Calculated properties

PET-OMat-S (machine-learned potential) gives NiCoFe2B4 (Pm) a bulk modulus K of 269 GPa.
r2SCAN meta-GGA predicts that KI (Fm-3m) has a bulk modulus K of 12 GPa. When it is measured, the bulk modulus is 11.7 GPa.